{"compound": "sapphire (Al2O3)", "system": "complex formed by O-site C and O-site F, charge 0, spin 1/2, about C1 symmetry, nucleus: C with 4 Al at 1.90 to 1.97 Å, part of the defect and with the most spin", "method": "DD-PBE0 on HSE06 geometries", "carbon-13 contact hyperfine coupling [MHz]": 33.8, "dipolar part of the ¹³C hyperfine interaction, (A∥ − A_iso)/2 [MHz]": 65.1, "∫(ρ↑ − ρ↓) dV over the atom's Voronoi cell [electrons]": 0.737}
{"compound": "α-cristobalite SiO2(101) with 4.9 single silanols per nm²", "system": "reaction O-Ta(NMe2)4* + OH → O-Ta(NMe2)3(OH)* + NMe2 (ligand's substitution by a radical; following O-H* + Ta(NMe2)5 → O-Ta(NMe2)4* + HNMe2; the grafted Ta is bonded to one O of the surface), 1.63 nm² cell", "method": "r2SCAN+rVV10", "remark": "an electron probably moves on adsorption; the saddle may be that of another motion; the surface has already gained unpaired spins", "ΔE_ZPE of the intrinsic activation barrier (adsorbed state → TS) [eV]": -0.07}
{"compound": "Ti2AlN", "space_group": "P63/mmc", "system": "Sb migration by the vacancy mechanism, on Al's site, paired with a vacancy of Al", "method": "PBEsol on r2SCAN geometries", "remark": "not checked against measurements; activation energies built on it missed their lab check", "migration barrier within the (001) plane [eV]": 0.81, "highest saddle-point energy for solute jumps, relative to the most stable solute–vacancy pair [eV]": 0.55}
{"compound": "β-Si3N4", "space_group": "P6_3/m, #176", "system": "complex formed by Si-site Hf and N-site O, charge 0, spin 1/2, on the N site with 3 Si at a mean 1.73 Å, about Cs symmetry, nucleus: Si with 4 N at 1.68 to 1.76 Å, 2.95 Å from the atom with the most spin, mean of 2 alike", "method": "DD-PBE0 on HSE06 geometries", "remark": "this charge is never the stable one; the isotropic part lacks core polarization", "²⁹Si isotropic hf coupling (A_xx + A_yy + A_zz)/3 [MHz]": -4.65, "anisotropic part b of the silicon-29 hyperfine interaction (where A∥ = a + 2b) [MHz]": -3.50}
{"compound": "amorphous Al2O3 on an amorphous InGaZnO4 substrate", "system": "In atom (bonded to 1 H at 1.92 Å and 5 O at 2.06 to 2.40 Å; bonded to the added H; 6.3 Å into the amorphous InGaZnO4 from the interface) at an O vacancy with added 2 H (charge +2; 6.8 Å into the amorphous InGaZnO4 from the interface) in a stack", "method": "r2SCAN ΔSCF on HSE06 geometries", "remark": "atoms' shifts narrowly missed their lab check; one small model of the interface; includes a wider rearrangement of the stack; atoms move off their sites", "ΔBE (In 3d, same atom, with defect minus without) [eV]": 0.78}
{"compound": "adsorbate-free AlAs(110)", "system": "reaction Mg (adatom) + Al (top layer) → Mg (top layer) + Al (adatom) (an adatom's exchange into the top layer), 1.36 nm² surface cell", "method": "HSE06-D3(BJ)//r2SCAN+rVV10", "remark": "not checked against measurements", "reaction energy (negative = exothermic) [eV]": 0.14}
{"compound": "Ru", "space_group": "P6_3/mmc, #194", "system": "ordered alloy formed by replacing 1 out of every 16 Ru atoms with Mo, electrically neutral P-6m2 cell of Ru15Mo, tensile test along [0001], fully relaxed apart from the imposed strain", "method": "r²SCAN", "lateral strain ε_lat normal to the plane containing the load axis and [2-1-10] at 11% longitudinal tensile strain [%]": -1.9, "lateral strain ε_lat normal to the plane containing the load axis and [2-1-10] at 11.4% longitudinal tensile strain [%]": -2.0, "lateral strain ε_lat normal to the plane containing the load axis and [2-1-10] at 11.8% longitudinal tensile strain [%]": -2.0, "lateral strain ε_lat normal to the plane containing the load axis and [2-1-10] at 12.5% longitudinal tensile strain [%]": -2.2}
{"compound": "perovskite cell of 8 PbTiO3 units with 6 of its titanium atoms replaced by zirconium", "system": "one SQS realization, cell and ions fully relaxed at 0 GPa, Cc, axes a_pc ≤ b_pc ≤ c_pc", "method": "LDA", "remark": "not checked against measurements", "lattice parameter along the a axis [Å]": 4.044, "cell parameter along the b axis [Å]": 4.044, "lattice parameter c [Å]": 4.093, "cell volume per formula unit [Å3]": 66.92, "mean octahedron–anion–octahedron bond angle [degrees]": 160.3, "greatest deviation of any interaxial angle from 90° [degrees]": 0.2}
{"compound": "single Ni adatom at a close-packed step of Au(100)", "method": "transition-state theory on PBEsol with r2SCAN+rVV10's prefactor", "remark": "the same calculation in r2SCAN+rVV10 missed its lab check on barriers", "hopping rate per path for step descent at 25 °C [s⁻¹]": 8.1e-11, "hopping rate per path for step descent at 100 °C [s⁻¹]": 3e-06, "hopping rate per path for step descent at 250 °C [s⁻¹]": 0.50, "hopping rate per path for step descent at 400 °C [s⁻¹]": 390}
{"compound": "amorphous HfSiO4", "system": "reaction Si-O + CH3OH → Si-OCH3 + H-O of one molecule with one Si-O bond, at one 1.63 Å bond picked as typical, with the attacked Si bonded to 4 O, and the leaving O to 1 Si and 1 Hf at an angle of 137° to the bond", "method": "PBE0-D3(BJ) on r2SCAN+rVV10 geometries", "remark": "a learned potential made the glass; the attacked bond doesn't fully break", "calculated HOMO–LUMO gap of the product cell at Γ [eV]": 6.56}
{"compound": "fluorinated (110)-oriented rutile SnO2 with a surface fluorine concentration of 9.3 atoms nm⁻²", "system": "reaction Sn* + TMEDA(g) → Sn(TMEDA)* (TMEDA = tetramethylethylenediamine) at a top Sn atom (originally bonded to 5 O and 1 F), 1.29 nm² surface cell", "method": "rev-vdW-DF2//r2SCAN+rVV10", "remark": "not checked against measurements; a state may be metastable; its electronic state is in doubt; sensitive to the slab's thickness", "ligand uptake energy (negative = exothermic) [eV]": -0.25}
{"compound": "amorphous In-Ga-Zn-O (In:Ga:Zn = 10:1:1)", "system": "O atom (of a hydroxyl; neighbours In at 2.19 Å (which has 6 O), In at 2.20 Å (4 O); H at 0.992 Å; 0.99 Å from the defect) at interstitial H (charge -1; as a hydroxyl; nearest metals In at 2.7 Å, In at 2.8 Å, In at 2.8 Å, In at 3.0 Å and In at 3.0 Å)", "method": "LAK ΔSCF on r2SCAN geometries", "remark": "a learned potential made the glass; metals trap two of the electrons, and in HSE06 such forms are almost never as stable as charge +1; includes a lasting rearrangement of the glass; without the cell's charged background, about 0.2 eV higher per unit of positive charge", "O 1s core-level shift (CLS) from the mean O binding energy in the pristine film [eV]": 0.65}
{"compound": "MoF6(ads) → MoF5(ads) + F(ads) on Mo(321) at a F precoverage of 10.8 nm⁻²", "system": "surface cell area 1.11 nm²", "method": "optB88-vdW//rev-vdW-DF2", "remark": "the same calculation in rev-vdW-DF2 missed its lab check on clean surfaces' barriers; any barrier to entering the layer is left out", "apparent activation barrier, referenced to the gas-phase reactant [eV]": -0.81}
{"compound": "a-MgSiO3", "system": "reaction Si-O + HBr → Si-Br + H-O of one molecule with one Si-O bond, single reactive Si–O bond (1.64 Å, chosen for low TS energy), attacked Si coordinated to 4 O, leaving O coordinated to 2 Si and 1 Mg, making 124° and 130° with the bond, in the post-reaction structure", "method": "r2SCAN+rVV10", "remark": "a learned potential made the glass; other bonds change too", "partial charge of the attacked silicon from Bader analysis [e]": 3.09, "atoms-in-molecules (AIM) net charge of the leaving oxygen [e]": -1.50, "AIM charge on the bromine atom from the reactant molecule [e]": -0.65, "transferred-H Bader charge [e]": 0.62}
{"compound": "the reaction SiH2I2* → SiHI2* + H* on Si-terminated tetragonal WSi2(112) precovered with 12.9 O per nm²", "system": "1.24 nm² cell", "method": "rev-vdW-DF2", "remark": "this method missed its lab check on clean surfaces' barriers; the surface itself rearranges; may include a further rebuilding of the surface", "E_TS − E(separately adsorbed products) [eV]": 1.54, "apparent activation barrier, referenced to the gas-phase reactant [eV]": 0.48}
{"compound": "MFM capacitor at V = 0 (film: Pca21 HfO2 (001), both electrodes: TiN (111) with Ti termination)", "system": "8 cation planes thick, rock-salt TiN strained to fit the film, abrupt single-domain model, polarization counted from cubic fluorite, with 1/2 F added for each outermost cation at its top interface", "method": "TASK on r2SCAN+rVV10 geometries", "remark": "not checked against measurements; such voltages were far off in lab checks, mostly with the wrong sign", "built-in potential difference at zero D field (electron SBH, top minus bottom) [V]": -0.15}
{"compound": "carbon interstitial near the interface of nitrided SiO2 on polar 4H-SiC surfaces", "system": "1.2 Å into the amorphous SiO2 from interface 1, the Si face, (0001), of 4H-SiC against nitrided SiO2, bonded to 1 C + 1 H at charge +2, bonded to 1 C + 1 H + 2 Si at charge -2", "method": "HISS", "remark": "one site in one model; the defect moves or rebonds away from this site; not converged with the cell's size; the same calculation in HSE06 missed its lab check", "Hubbard U of the defect level, U_eff, with q = +1 as the middle charge state [eV]": 0.47}
{"compound": "3C-SiC", "space_group": "F-43m", "system": "interstitial Co, charge -1", "method": "r²SCAN", "diagonal element of the isotropic on-site force-constant matrix of Co [eV/Å²]": 16.8}
{"compound": "CuAu-I ordered InGaAs2", "system": "complex formed by Ga-site Be and In-site Si, (001)-layered In/Ga ordering (the real material is mostly random), 0 charge state, C1 defect symmetry", "method": "r²SCAN", "Be–As separation averaged over 3 neighbours of the defect's beryllium atom (64-site supercell, single-k-point sampling) [Å]": 2.322, "Si–As separation averaged over 4 neighbours of the defect's silicon atom (64-site supercell, single-k-point sampling) [Å]": 2.424, "total spin moment m_spin [μB]": 0}
{"compound": "GaP", "system": "Ga-site Li, μ_tot(q = -1) = 1 μB, μ_tot(q = -2) = 0 μB", "method": "r²SCAN", "remark": "depends on the cell's size; such values missed their lab check", "full width at half maximum of the emission band at 0 K for electron capture at charge -1 [eV]": 0.12, "PL FWHM (0 K, hole capture, initial charge -2) [eV]": 0.09}
{"compound": "anatase TiO2", "system": "Cu interstitial migration, path: the lowest for long-range travel, charge +1", "method": "r²SCAN", "remark": "not checked against measurements", "barrier height for migration [eV]": 0.58, "migration volume ΔV_m = ∂E_m/∂P [Å3]": 1.5, "slope of migration energy vs. tensile biaxial strain in the (001) plane [meV/%]": -12, "(∂E_m/∂ε)_min over orientations, uniaxial stress along [100], tension positive [meV/%]": -71, "upper limit over orientations of the slope of hopping barrier versus tensile strain, uniaxial loading along [100] [meV/%]": 61}
{"compound": "hydroxylated hexagonal La2O3(0001) with a surface OH concentration of 10.0 × 10¹⁴ cm⁻²", "system": "reaction O-H* + Si2Cl6 → O-Si(SiCl3)Cl2* + HCl (first ligand exchange; SiCl3 = trichlorosilyl), 1.20 nm² surface cell", "method": "HSE06-D3(BJ)//r2SCAN+rVV10", "remark": "r2SCAN+rVV10 missed its lab check on barriers; a higher saddle may lie on the way; a lower path may exist; the path ends above the lowest product, and the step's own rise may be far lower; the products lie above the transition state; the saddle covers only part of the step; the saddle may be that of another motion", "overall kinetic barrier for reaction and desorption (largest cumulative climb between any state and a later one) [eV]": 1.88}
{"compound": "amorphous In-Ga-Zn-O (In:Ga:Zn = 5:1:6)", "system": "O atom (bonded to 3 In and 1 Zn; 3.68 Å from the defect) at an O vacancy (charge 0; the missing O was bonded to 3 In; nearest metals In at 1.5 Å, In at 2.2 Å, In at 2.6 Å, In at 3.5 Å and Zn at 3.5 Å)", "method": "r²SCAN", "remark": "such values missed their lab check; a learned potential made the glass; includes a lasting rearrangement of the glass", "¹⁷O quadrupole coupling constant (C_Q) [MHz]": 3.34, "η (EFG)": 0.78}
{"compound": "elementary step Al(CH2CHCH2)Cl2* + * → AlCl2* + CH2CHCH2* on Al-terminated NiAl(100)", "method": "RPBE//rev-vdW-DF2", "transition-state energy relative to the adsorbed reactant [eV]": 0.09, "apparent activation barrier, referenced to the gas-phase reactant [eV]": -1.84}